Calculated properties

As measured, AlP (sphalerite, F-43m) has a formation enthalpy of -166.6 kJ/mol, or -0.8633 eV/atom. Calculations on wurtzite AlP in P6₃mc with PBE yield a ΔHf of -0.63 eV per atom.